Calculated properties

Calculations on Au8Sn (space group No. 139) with PBEsol+D3(BJ) (remark: doubtful: it includes the strain energy of another functional's geometry) yield a heat of formation of -0.01 eV/atom.
With r2SCAN, we obtain for a neutral Mg-site vacancy (V(Mg)) in MgCdZn2Te4 (space group No. 82) (40-site supercell) an average outward movement of the atoms coordinating the defect site of -0.195 angstrom and a maximum change in position of a host atom of 0.200 angstrom.
Calculations on Au substituting for Ta in TaSi2 (space group P3112) (1 in 9) with PBEsol yield a density of states N(E) averaged over approximately E_F ± 0.4 eV of 0.307 states/eV per atom.
Calculations on Cd4Hg4S5Te3 (space group Pm) with HSE03 yield a calculated energy of the lowest unoccupied state relative to the highest occupied state of 0.000 eV.
Calculations on the (010) surface plane of La5YAs6 (space group No. 12) (slab thickness = 12.8 Å) with PBEsol yield a density of states N(E) averaged over approximately E_F ± 0.2 eV of 0.235 states/eV per atom.
With r2SCAN+rVV10, we obtain for Fe5Pd (space group No. 10) a total magnetic moment per atom of 2.43 μB/atom.
With HSE06, we obtain for Pd substituting for Co (site 4 of 7) in IrCo6 (space group P-6m2) (8.33% Pd) a density of states N(E) averaged over approximately E_F ± 0.4 eV of 0.355 states/eV per atom, a spin polarization around the Fermi energy of -9.23 %, a total spin moment m_s of the cell of 22.61 Bohr magnetons and a largest local spin magnetic moment μ_spin of 2.232 Bohr magnetons.
Calculations on a neutral Zn-site vacancy (V(Zn)) (site 1 of 4) in ZnO (space group No. 160) (O-rich limit, 32-atom supercell) with r2SCAN+D3(BJ)-ATM (remark: doubtful: it includes the strain energy of another functional's geometry) yield a defect formation energy of 2.80 eV.